Computed values

chain-C6 adsorbed on Si-terminated MnP-type RhSi(011) (axes b < a < c), chain-C6: a chain of bare carbon atoms by optB88-vdW//rev-vdW-DF2 (remark: the same calculation in rev-vdW-DF2 missed its lab check) => formation energy (against CH4(g) and H2(g)) 11.90 eV